{"formula": "InAl2Ni5", "sg": "Cmmm, #65", "xc": "MACE-MPA-0 (machine-learned potential)", "mixing enthalpy with respect to Cmmm Ni5Al3 and Cmmm Ni5In3 [meV/atom]": 44.63}